ωB97M-V/SMD//B3LYP-D4 gives water-induced Si–O bond scission in aqueous Si(OH)2F-OSi(OH)3 (a molecular model of SiO2) (pure water, 3 explicit water molecules added, via the associative pathway) (remark: this method missed its lab check) a Gibbs energy of activation at 25 °C taken as the largest increase from the reactants or any preceding minimum of 50.8 kJ/mol and a decadic logarithm of the Eyring–Polanyi rate per bond in s⁻¹ at 25 °C in neat water of 3.9.
LC-ωPBE-D3(BJ)/SMD//B3LYP-D4 gives the aqueous hydrolysis of the silicon model compound SiH(OH)2-SiH3 at the Si-Si bond (+3 explicit H2O, pure H2O, direct, no adduct) (remark: this method missed its lab check) a Gibbs energy of activation at 25 °C taken as the largest increase from the reactants or any preceding minimum of 110.1 kJ/mol and a decadic logarithm of the Eyring–Polanyi rate per bond in s⁻¹ at 25 °C in neat water of -6.5.
r2SCAN-D4/SMD//B3LYP-D4 gives aqueous-phase rupture of the Si–O linkage by HF in gallium silicate modeled as the cluster Si(OH)3-OGa(OH)2(H2O) (explicit solvation by 3 further H2O, 1 mol dm⁻³ etchant, by an associative mechanism) (remark: this method missed its lab check; the metal has fewer neighbors than in many solids, so may react far more easily than its film; the metal may hold too few waters; forms with a further bridge, which can be much lower, were left out) a Gibbs energy of activation at 25 °C taken as the largest increase from the reactants or any preceding minimum of 44.8 kJ/mol and a log10 of the pseudo-first-order Eyring rate constant per bond in s⁻¹ at 25 °C and 1 mol/L etchant of 5.0.
r2SCAN-D4/SMD//B3LYP-D4 predicts that the aqueous cleavage of the Si-O bond of Si(OH)F2-OSi(OH)3 (a cluster model of SiO2) by acid hydrolysis with H3O⁺ (3 further explicit waters, etchant at 1 mol/L, an alternative to the lowest path found, associative path) (remark: this method missed its lab check; probably too high, as the hydronium must stay beside the bond) has a Gibbs energy of activation at 25 °C taken as the largest increase from the reactants or any preceding minimum of 73.2 kJ/mol.
PBE0-D3(BJ)/SMD//B3LYP-D4 predicts that the aqueous cleavage of the Nb-N bond of NbO(OH)2-NHNbO(OH)2 (a cluster model of the oxidised surface of a nitride of Nb) by HF with H3O⁺ (3 further explicit waters, etchant at 1 mol/L, its parts already together, a path on which the metal first binds the new group) (remark: this method missed its lab check; the metal has fewer neighbors than in many solids, so may react far more easily than its film; the metal may hold too few waters; ωB97M-V's barriers on metals are below measured ones; forms with a further bridge, which can be much lower, were left out) has a Gibbs energy of activation at 25 °C taken as the largest increase from the reactants or any preceding minimum of 40.4 kJ/mol and a log10(k_Eyring/s⁻¹) per bond at 25 °C with 1 mol/L pre-associated etchant of 5.7.
PBE0-D3(BJ)/SMD//B3LYP-D4 predicts that the aqueous cleavage of the Si-O bond of Si(OH)3-OSiH3 (a cluster model of SiO2) by H3PO4 (3 further explicit waters, etchant at 1 mol/L, associative path) (remark: this method missed its lab check) has a Gibbs energy of activation at 25 °C taken as the largest increase from the reactants or any preceding minimum of 68.3 kJ/mol and a log10 of the pseudo-first-order Eyring rate constant per bond in s⁻¹ at 25 °C and 1 mol/L etchant of 0.8.
r2SCAN-D4/SMD//B3LYP-D4 gives water-induced Si–O bond scission in aqueous Si(OH)3-OSiF3 (a molecular model of SiO2) (+3 explicit H2O, pure H2O, associative, not the lowest path found) (remark: this method missed its lab check) a Gibbs energy of activation at 25 °C taken as the largest increase from the reactants or any preceding minimum of 75.7 kJ/mol.
ωB97M-V/SMD//B3LYP-D4 gives the aqueous cleavage of the Si-O bond of Si(OSiH3)3-OH (a cluster model of SiO2) by acetic acid (3 further explicit waters, etchant at 1 mol/L, associative path) (remark: this method missed its lab check) a Gibbs energy of activation at 25 °C taken as the largest increase from the reactants or any preceding minimum of 64.5 kJ/mol, a log10 of the pseudo-first-order Eyring rate constant per bond in s⁻¹ at 25 °C and 1 mol/L etchant of 1.5 and a log k2 (Eyring, per bond, k2 in M⁻¹ s⁻¹, 25 °C, infinite dilution) of 1.5.
PBE0-D3(BJ)/SMD//B3LYP-D4 predicts that Si–N bond cleavage by aqueous HF2⁻ in the silicon nitride cluster model Si(NH2)(OH)2-NHSiH3 (explicit solvation by 3 further H2O, 1 mol dm⁻³ etchant, by an associative mechanism) (remark: this method missed its lab check; probably overstates the barrier, as another protonated group would leave first; ωB97M-V's Si-N barriers are far below those from measured etch rates) has a Gibbs energy of activation at 25 °C taken as the largest increase from the reactants or any preceding minimum of 53.6 kJ/mol and a log10 of the pseudo-first-order Eyring rate constant per bond in s⁻¹ at 25 °C and 1 mol/L etchant of 3.4.
ωB97M-V/C-PCM//B3LYP-D4 gives the aqueous cleavage of the Si-O bond of Si(OH)3-OCH3 (a cluster model of deposited SiO2) by HF (explicit solvation by 3 further H2O, 1 mol dm⁻³ etchant, by an associative mechanism) (remark: this method missed its lab check) a Gibbs energy of activation at 25 °C taken as the largest increase from the reactants or any preceding minimum of 70.1 kJ/mol and a log10 of the pseudo-first-order Eyring rate constant per bond in s⁻¹ at 25 °C and 1 mol/L etchant of 0.5.
ωB97M-V/C-PCM//B3LYP-D4 predicts that the aqueous cleavage of the Ge-Si bond of GeH2(SiH3)-SiH3 (a cluster model of SiGe) by F⁻ with NH4⁺ (3 further explicit waters, etchant at 1 mol/L, its parts already together, direct path with no adduct) (remark: this method missed its lab check; ωB97M-V's barriers for Ge and SiGe are far above those from measured etch rates) has a Gibbs energy of activation at 25 °C taken as the largest increase from the reactants or any preceding minimum of 172.3 kJ/mol and a log10(k_Eyring/s⁻¹) per bond at 25 °C with 1 mol/L pre-associated etchant of -17.4.
ωB97M-V/C-PCM//B3LYP-D4 predicts that the aqueous cleavage of the Si-O bond of Si(OSiH3)(OH)2-OSiH3 (a cluster model of SiO2) by acid hydrolysis with H3O⁺ (3 further explicit waters, etchant at 1 mol/L, an alternative to the lowest path found, associative path) (remark: this method missed its lab check; probably too high, as the hydronium must stay beside the bond) has a Gibbs energy of activation at 25 °C taken as the largest increase from the reactants or any preceding minimum of 91.4 kJ/mol.
ωB97M-V/SMD//B3LYP-D4 gives the breaking of the W-O bond in a cluster model of WO3, WO2(OH)-OWO2OH, on reaction with OH⁻ in the aqueous phase (1 further explicit water, etchant at 1 mol/L, hydrolysis) (remark: this method missed its lab check; the metal has fewer neighbors than in many solids, so may react far more easily than its film; the metal may hold too few waters; with so few waters the separated reactants lie too high, so the etchant seems too reactive; ωB97M-V's barriers on metals are below measured ones; forms with a further bridge, which can be much lower, were left out) a Gibbs energy of activation at 25 °C taken as the largest increase from the reactants or any preceding minimum of 5.7 kJ/mol and a log10 of the pseudo-first-order Eyring rate constant per bond in s⁻¹ at 25 °C and 1 mol/L etchant of 11.8.
r2SCAN-D4/SMD//B3LYP-D4 predicts that the breaking of the Si-Ge bond in a cluster model of SiGe, Si(GeH3)(OH)2-GeH3, on reaction with NH2O⁻ in the aqueous phase (explicit solvation by 3 further H2O, 1 mol dm⁻³ etchant, by an associative mechanism) (remark: this method missed its lab check; ωB97M-V's barriers for Ge and SiGe are far above those from measured etch rates) has a Gibbs energy of activation at 25 °C taken as the largest increase from the reactants or any preceding minimum of 41.0 kJ/mol and a log10 of the pseudo-first-order Eyring rate constant per bond in s⁻¹ at 25 °C and 1 mol/L etchant of 5.6.
PBE0-D3(BJ)/SMD//B3LYP-D4 predicts that the aqueous oxidation of the Si-H bond of Si(OSiH3)3-H (a cluster model of silicon's native oxide) by peracetic acid with HF (3 further explicit waters, etchant at 1 mol/L, its parts already together, multistep oxidation) (remark: this method missed its lab check) has a Gibbs energy of activation at 25 °C taken as the largest increase from the reactants or any preceding minimum of 96.1 kJ/mol and a log10(k_Eyring/s⁻¹) per bond at 25 °C with 1 mol/L pre-associated etchant of -4.0.
LC-ωPBE-D3(BJ)/SMD//B3LYP-D4 gives Ga–Sb bond cleavage in GaCl2(H2O)-SbH2 (a cluster model of GaSb) by HBr in aqueous solution (direct reaction with 1 molar preassociated etchant, no adduct formed, 3 added explicit waters, not the lowest path identified) (remark: this method missed its lab check; a structure keeps a stray imaginary mode; the vibrations don't confirm a saddle; the metal has fewer neighbors than in many solids, so may react far more easily than its film; the metal may hold too few waters; ωB97M-V's barriers on metals are below measured ones) a Gibbs energy of activation at 25 °C taken as the largest increase from the reactants or any preceding minimum of 69.3 kJ/mol.
ωB97M-V/C-PCM//B3LYP-D4 gives Si–C bond cleavage in Si(CH2SiH3)(OH)2-CH2SiH3 (SiC or SiCO cluster model) via acid hydrolysis with H3O⁺ in water (3 additional explicit water molecules, 1 M etchant, direct pathway without adduct formation) (remark: this method missed its lab check; a lower path may exist; probably too high, as the hydronium must stay beside the bond) a Gibbs energy of activation at 25 °C taken as the largest increase from the reactants or any preceding minimum of 153.7 kJ/mol and a log10 of the pseudo-first-order Eyring rate constant per bond in s⁻¹ at 25 °C and 1 mol/L etchant of -14.1.
LC-ωPBE-D3(BJ)/SMD//B3LYP-D4 predicts that Si-H bond breaking in SiH2F-H (etch species: OH⁻, solvent: water) (explicit solvation by 3 further H2O, 1 mol dm⁻³ etchant, by an associative mechanism) (remark: this method missed its lab check) has a Gibbs energy of activation at 25 °C taken as the largest increase from the reactants or any preceding minimum of 59.9 kJ/mol and a log10 of the pseudo-first-order Eyring rate constant per bond in s⁻¹ at 25 °C and 1 mol/L etchant of 2.3.
ωB97M-V/SMD//B3LYP-D4 gives hydrolytic cleavage of the silicon–carbon bond of the low-k organosilicate model compound Si(OH)2F-CH3 by H3O⁺ in aqueous acid (explicit solvation by 3 further H2O, 1 mol dm⁻³ etchant, by an associative mechanism) (remark: this method missed its lab check; probably too high, as the hydronium must stay beside the bond) a Gibbs energy of activation at 25 °C taken as the largest increase from the reactants or any preceding minimum of 192.9 kJ/mol, a log10 of the pseudo-first-order Eyring rate constant per bond in s⁻¹ at 25 °C and 1 mol/L etchant of -21.0 and a log k2 (Eyring, per bond, k2 in M⁻¹ s⁻¹, 25 °C, infinite dilution) of -21.0.
LC-ωPBE-D3(BJ)/SMD//B3LYP-D4 predicts that the attack of two HF molecules in water that cleaves the Sn–O bond of Sn(OH)3-OSn(OH)3 (a molecular model of SnO2) (pathway via initial coordination of the entering group to the metal, an alternative to the lowest one located, 3 additional explicit waters, preassembled etchant at 1 mol/L) (remark: this method missed its lab check; the metal has fewer neighbors than in many solids, so may react far more easily than its film; the metal may hold too few waters; ωB97M-V's barriers on metals are below measured ones; forms with a further bridge, which can be much lower, were left out) has a Gibbs energy of activation at 25 °C taken as the largest increase from the reactants or any preceding minimum of 71.2 kJ/mol.
ωB97M-V/C-PCM//B3LYP-D4 gives rupture of the Si–O bond of Si(OH)F2-OSiH3 (a molecular model of SiO2) by F⁻-assisted water attack in aqueous medium (explicit solvation by 3 further H2O, 1 mol dm⁻³ etchant, by an associative mechanism) (remark: this method missed its lab check) a Gibbs energy of activation at 25 °C taken as the largest increase from the reactants or any preceding minimum on or off the reaction path of 56.3 kJ/mol and a log10 of the pseudo-first-order Eyring rate constant per bond in s⁻¹ at 25 °C and 1 mol/L etchant of 2.9.
r2SCAN-D4/SMD//B3LYP-D4 gives the aqueous oxidation of the Ge-H bond of Ge(GeH3)F2-H (a cluster model of germanium) by HO2⁻ (3 further explicit waters, etchant at 1 mol/L, multistep oxidation) (remark: this method missed its lab check; ωB97M-V's barriers for Ge and SiGe are far above those from measured etch rates) a Gibbs energy of activation at 25 °C taken as the largest increase from the reactants or any preceding minimum on or off the reaction path of 73.4 kJ/mol and a log10 of the pseudo-first-order Eyring rate constant per bond in s⁻¹ at 25 °C and 1 mol/L etchant of -0.1.
LC-ωPBE-D3(BJ)/SMD//B3LYP-D4 gives the aqueous oxidation of the Si-C bond of Si(OH)3-CH2SiH3 (a cluster model of SiC or SiCO) by peracetic acid (microsolvated by 3 additional H2O, etchant at 1 M, multistep oxidative route, not the lowest identified) (remark: this method missed its lab check) a Gibbs energy of activation at 25 °C taken as the largest increase from the reactants or any preceding minimum of 183.0 kJ/mol.
ωB97M-V/SMD//B3LYP-D4 predicts that Si(GeH3)F2-H + H2O (aqueous Si-H cleavage, SiGe cluster model) (pure water, 3 explicit water molecules added, via the associative pathway) (remark: this method missed its lab check) has a Gibbs energy of activation at 25 °C taken as the largest increase from the reactants or any preceding minimum of 66.6 kJ/mol and a decadic logarithm of the Eyring–Polanyi rate per bond in s⁻¹ at 25 °C in neat water of 1.1.